- Co4Pt5 (space group I4/mmm, no. 139): r²SCAN maximum local magnetic moment 2.19 Bohr magnetons, saturation magnetisation μ_0M_s 0.96 T, absolute value of the spin polarization at EF 42 %, lowest energy among non-FM spin configurations, referenced to FM 94 meV per magnetic atom
- HfMnGe (space group P-62m, no. 189): r²SCAN maximum local magnetic moment 3.35 Bohr magnetons, saturation magnetisation μ_0M_s 0.66 T, absolute value of the spin polarization at EF 3 %, lowest energy among non-FM spin configurations, referenced to FM 84 meV per magnetic atom
- Li2Ni5O9 (space group P1): r²SCAN (remark: the magnetic order is undecided) maximum local magnetic moment 1.45 Bohr magnetons, saturation magnetisation μ_0M_s 0.00 T, lowest energy among non-FM spin configurations, referenced to FM -45 meV per magnetic atom
- MgAlCrO4 (space group Imma, no. 74): r²SCAN+U maximum local magnetic moment 2.44 Bohr magnetons, saturation magnetisation μ_0M_s 0.00 T, lowest energy among non-FM spin configurations, referenced to FM -16 meV per magnetic atom
- Fe3Co4Ge (space group Im-3m, no. 229): r²SCAN maximum local magnetic moment 3.13 Bohr magnetons, saturation magnetisation μ_0M_s 1.97 T, absolute value of the spin polarization at EF 15 %, lowest energy among non-FM spin configurations, referenced to FM 194 meV per magnetic atom
- CoNi4H (space group P2/m, no. 10): r²SCAN maximum local magnetic moment 2.04 Bohr magnetons, saturation magnetisation μ_0M_s 0.88 T, absolute value of the spin polarization at EF 70 %, lowest energy among non-FM spin configurations, referenced to FM 6 meV per magnetic atom
- Cu2NiO2 (space group C2/c): r²SCAN maximum local magnetic moment 1.47 Bohr magnetons, saturation magnetisation μ_0M_s 0.00 T, lowest energy among non-FM spin configurations, referenced to FM -3 meV per magnetic atom
- Fe2CoB2 (space group P4/mbm, no. 127): r²SCAN maximum local magnetic moment 2.36 Bohr magnetons, saturation magnetisation μ_0M_s 1.68 T, absolute value of the spin polarization at EF 45 %, lowest energy among non-FM spin configurations, referenced to FM 116 meV per magnetic atom
- Mn2FeTaO6 (space group R3, no. 146): r²SCAN maximum local magnetic moment 4.03 Bohr magnetons, saturation magnetisation μ_0M_s 0.52 T, lowest energy among non-FM spin configurations, referenced to FM -197 meV per magnetic atom
- Sc5Te3 (space group P63/mcm, no. 193): r²SCAN+rVV10 (remark: the magnetic order is undecided) maximum local magnetic moment 0.20 Bohr magnetons, saturation magnetisation μ_0M_s 0.00 T, absolute value of the spin polarization at EF 0.00 %, lowest energy among non-FM spin configurations, referenced to FM -5 meV per magnetic atom
- Nb6InSb (space group Pm-3, no. 200): r²SCAN (remark: the magnetic order is undecided) maximum local magnetic moment 0.05 Bohr magnetons, saturation magnetisation μ_0M_s 0.05 T, absolute value of the spin polarization at EF 4 %, lowest energy among non-FM spin configurations, referenced to FM 1 meV per magnetic atom
- La3Pd6Al2 (space group Im-3m, no. 229): r²SCAN maximum local magnetic moment 0.09 Bohr magnetons, saturation magnetisation μ_0M_s 0.07 T, absolute value of the spin polarization at EF 21 %
- Hf2ReMn3 (space group P63/mmc): r²SCAN maximum local magnetic moment 2.76 Bohr magnetons, saturation magnetisation μ_0M_s 0.00 T, absolute value of the spin polarization at EF 0.00 %, lowest energy among non-FM spin configurations, referenced to FM -119 meV per magnetic atom
- Li4Ni3Ti5O16 (space group P21, no. 4): r²SCAN+U (remark: the magnetic order is undecided) maximum local magnetic moment 1.67 Bohr magnetons, saturation magnetisation μ_0M_s 0.16 T, lowest energy among non-FM spin configurations, referenced to FM 0.0 meV per magnetic atom
- TaNi9Sb2 (space group P4/mmm, no. 123): r²SCAN (remark: the magnetic order is undecided) maximum local magnetic moment 0.38 Bohr magnetons, saturation magnetisation μ_0M_s 0.00 T, absolute value of the spin polarization at EF 0.00 %, lowest energy among non-FM spin configurations, referenced to FM 0.0 meV per magnetic atom
- Hf2CoCuGe2 (space group P21/m, no. 11): r²SCAN maximum local magnetic moment 0.68 Bohr magnetons, saturation magnetisation μ_0M_s 0.00 T, absolute value of the spin polarization at EF 0.00 %, lowest energy among non-FM spin configurations, referenced to FM -7 meV per magnetic atom